Within r2SCAN + one-dimensional multiphonon theory with HSE06 coupling, the point defect Sb_Zn in wurtzite zinc oxide (net spin 1 μB at charge +2 and 0 μB at charge +1) (remark: one charge is never the lowest (negative U); such values missed their lab check badly, and real capture can be far faster) is found to have a direct multiphonon capture cross-section at 300 K (hole capture at charge +1) of 7.6e-20 cm². The point defect Cu_La in hexagonal lanthanum oxide (net spin 1 μB at charge -1 and 0 μB at charge -2) was studied in DD-r2SCAN + one-dimensional multiphonon theory with HSE06 coupling (remark: it has rearranged away from the named sites; one vibration describes it poorly; the host also self-traps holes; other routes probably dominate; depends on where the coupling is taken; such values missed their lab check badly, and real capture can be far faster), where its direct multiphonon capture cross-section at 300 K (hole capture at charge -2) equals 3e-20 cm². Within DD-r2SCAN + one-dimensional multiphonon theory with HSE06 coupling, V_As–O_As in ZB gallium arsenide (net spin 0 μB at charge +2 and 1 μB at charge +1, in a metastable form at charge +2) (remark: one charge is never the lowest (negative U); one vibration describes it poorly; such values missed their lab check badly, and real capture can be far faster) is found to have a direct multiphonon capture cross-section at 300 K (hole capture at charge +1) of 1.2e-15 cm². Within HISS + one-dimensional multiphonon theory with HSE06 coupling, the point defect Sc_Si in 3C-silicon carbide (net spin 1 μB at charge 0 and 0 μB at charge -1) (remark: from an extrapolated curve; near or past the s-wave limit, so it only shows fast capture; such values missed their lab check badly, and real capture can be far faster) is found to have a direct multiphonon capture cross-section at 300 K (hole capture at charge -1) of 6.2e-14 cm².